With PBEsol, we obtain for intermetallic HfAu in P4/nmm, no. 129 a modulus of rigidity of 69 GPa and a Young's modulus of 180 GPa.